Computed values

Q: What does GGA-PBEsol give for RhAl2 (P4/mmm) (using the Al2Cu cell parameters)?
A: The density of states N(E) averaged over approximately E_F ± 0.2 eV is 0.420 states/eV per atom and the Fermi velocity averaged over the Fermi surface is 7.304 10⁵ m/s.

Q: What does revTPSS give for Pt3PdGeSi3 (Pm) (+3% biaxial strain in the (100) plane, other dimensions held)?
A: The density of states N(E) averaged over approximately E_F ± 0.2 eV is 0.290 states/eV per atom.